Calculated properties

TiSrO$_{3}$ (P4mm), under an applied pressure of 10 GPa by GGA-PBEsol (remark: doubtful) → shortest Sr–neighbor distance in the first coordination shell 2.710 Å
RuTiSr$_{2}$O$_{6}$ (I4/m), (001) biaxial strain, ε = +0.8% by GGA-PBEsol (remark: doubtful: the run may have ended in a false, metastable or unconverged electronic or spin state) → shortest Sr–neighbor distance in the first coordination shell 2.750 Å, distance from strontium to the furthest atom in its first coordination sphere 2.773 Å